Computed values

* MnAl2Ge (Cmcm), no spin: r2SCAN meta-GGA density of states within about 0.4 eV of the Fermi level 0.564 states/eV per atom, energy relative to the ferromagnetic start 158.9 meV per Mn atom
* Ta4SeS11 (Pm), +2% biaxial strain in the (010) plane: r²SCAN+D3(BJ) density of states within about 0.4 eV of the Fermi level 0.177 states/eV per atom, energy relative to the unstrained cell 5.353 meV/atom, mean in-plane stress, positive in tension 1.983 GPa